1. rock salt SnTe, (001) slab, d_slab = 6.3 Å: PBE (remark: doubtful: it includes the strain energy of another functional's geometry) E_surf 0.11 J m-2
2. In4Ga2P3As3 [P1], neutral Ga-on-As antisite (Ga(As)) (next to 3 Ga and 1 In), periodic cell with 24 atoms: r²SCAN theoretical gap between the highest occupied and lowest unoccupied levels 0.000 eV
3. rutile SnO2 [P42/mnm], (001) slab, d_slab = 4.8 Å: HSE06@PBE theoretical band gap 2.02 eV [lab value: SnO2 (P42/mnm): band gap = 3.5 eV (n-type electrode)]
4. ordered In0.375Ga0.125Al0.5P0.75As0.25 [Pm]: PBEsol (remark: doubtful) CBM effective mass 0.33 m_0
5. AgIn3 [P63/mmc], substitutional Mn impurity at the Ag site (Mn(Ag)), site fraction 1/6: PBEsol N(E) within ~0.4 eV of EF 0.467 states/eV per atom, spin polarization near the Fermi level -12.72 %, total magnetic moment per cell 3.622 μ_B, largest atomic spin magnetic moment 3.650 μ_B
6. MoSTe [P-3m1], sheet, 3 layers: optB86b-vdW (remark: doubtful) conduction band minimum below the vacuum level 3.70 eV
7. Ti8C5 [R-3m], Hf substituting for Ti (3-fold site), 1 in 16: LDA (remark: doubtful: it includes the strain energy of another functional's geometry) substitution energy E_sub 0.16 eV
8. beta-Si3N4, substitutional C impurity at the N site (C(N)) (site 2 of 2), 12.5% C doping: r²SCAN (remark: doubtful) total magnetic moment per cell 0.111 μ_B, largest atomic spin magnetic moment 0.051 μ_B
9. InSb, (110)-oriented film, ≈9 Å thick, Sb → As substitution at the outermost Sb sites: r2SCAN+rVV10 conduction band minimum below the vacuum level 4.02 eV
10. ordered In0.5Ga0.5AlO3 [R3], substitutional Sn impurity at the In site (Sn(In)), site fraction 1/4: LDA (remark: doubtful) total magnetic moment per cell 0.479 μ_B, largest atomic spin magnetic moment 0.152 μ_B
11. NaCl-type SnAs, (110) slab, d_slab = 6.1 Å: PBE (remark: doubtful: it includes the strain energy of another functional's geometry) E_surf 0.55 J m-2
12. alpha-CdSO4 [Pmn21], In substituting for Cd, 1 in 4: PBE a-axis lattice constant 6.690 Å, unit-cell parameter b 4.879 Å, c-axis lattice parameter 4.911 Å, avg. dopant–NN distance (6 neighbors) 2.454 Å, atomic volume change ΔΩ/Ω0 2.480 %
13. fluorite-type AuGa2: r²SCAN a-axis lattice constant 6.105 Å, density ρ 9.821 g/cm³, avg. NN distance rNN 2.643 Å, mean nearest-neighbour (NN) distance of gallium for a coordination number of 4 2.643 Å [lab value: a = 6.076 Å (C1)]
14. InAl5 [C2/m], (010) slab, d_slab = 18.2 Å: PBE vacuum work function 4.12 eV
15. Hf2TiVO8 [Pm], substitutional Cl impurity at the O site (Cl(O)) (site 3 of 8), site fraction 1/16: PBEsol substitution energy E_sub 2.54 eV
16. Hg3S2Te [P3m1], (11-20) slab, d_slab = 6.6 Å: PBE E_surf 0.12 J m-2
17. In2CS [R3m], neutral S-on-C antisite (S(C)), periodic cell with 28 atoms: LDA theoretical largest gap near EF 0.457 eV, theoretical gap between the highest occupied and lowest unoccupied levels 0.457 eV
18. norsethite BaMgC2O6 [R-3m], (11-20) slab, d_slab = 7.6 Å: PBE E_surf 0.73 J m-2
19. ordered Cd0.5Zn0.5S [R3m]: PBE formation energy -0.71 eV per atom
20. ordered Hf0.5Zr0.5N [P4/nmm]: PBE N(E) within ~0.4 eV of EF 0.306 states/eV per atom
21. bulk Janus 3R-MoSSe, 2D sheet, 3-layer: r2SCAN+D3(BJ) (remark: doubtful) conduction band minimum below the vacuum level 3.82 eV
22. TiSe2, 2D sheet, +3% in-plane biaxial strain: PBEsol+SOC N(E) within ~0.4 eV of EF 0.267 states/eV per atom
23. MoP [P-6m2]: LDA N(E) within ~0.2 eV of EF 0.399 states/eV per atom, ⟨vF⟩ 6.139 10⁵ m/s
24. scheelite-type AgReO4: LDA (remark: doubtful: it includes the strain energy of another functional's geometry) formation energy -1.52 eV per atom [lab value: formation enthalpy = -176 kcal/mol (298 K)]
25. Zr2Si3Ge [C2], (100) surface, 4.5 Å film: PBE avg. NN distance rNN 2.537 Å, distance between the top and bottom atomic planes of the slab 2.582 Å, shortest interatomic distance d_min 2.396 Å
26. CsLaSi4 [C2221], (110) slab, d_slab = 6.7 Å: PBEsol E_surf 0.21 J m-2
27. SnGe4Si7 [P1], neutral Si vacancy (V(Si)) (site 6 of 7), supercell size: 24 atoms, reference: pure elements: PET-OMAD-S (machine-learned potential) E_form 1.59 eV
28. ordered In0.75Ga0.25Bi [I-42m], (001) slab, d_slab = 4.9 Å: PBEsol (remark: doubtful) N(E) within ~0.2 eV of EF 0.332 states/eV per atom
29. Hf3TiN4 [I4/mmm]: LDA N(E) within ~0.4 eV of EF 0.376 states/eV per atom
30. ordered SnS1.5Te0.5 [P3m1]: LDA (remark: doubtful) N(E) within ~0.4 eV of EF 0.248 states/eV per atom
31. BiSb3Se3Te3 [Cm]: PBE+D3(BJ) a-axis lattice constant 7.238 Å, unit-cell parameter b 4.174 Å, c-axis lattice parameter 19.55 Å, density ρ 6.766 g/cm³, avg. NN distance rNN 2.943 Å, mean nearest-neighbour (NN) distance of selenium for a coordination number of 3 2.894 Å
32. V [Im-3m], (110) slab, d_slab = 10.6 Å: PBE N(E) within ~0.2 eV of EF 1.685 states/eV per atom